{"formula": "SrTiO3", "sg": "P4mm", "xc": "GW (G0W0 from LDA)", "calculated smallest direct gap [eV]": 3.867, "experimental value": "SrTiO3 (cubic perovskite): smallest direct gap = 3.75 eV (Γ-Γ)"}
{"formula": "stishovite (SiO₂)", "sg": "P4₂/mnm", "case": "+2.4% shear strain between [001] and [100]", "xc": "CHGNet 0.3.0 (machine-learned potential)", "energy relative to the unstrained cell [meV/atom]": 2.780, "shear stress [GPa]": 4.519}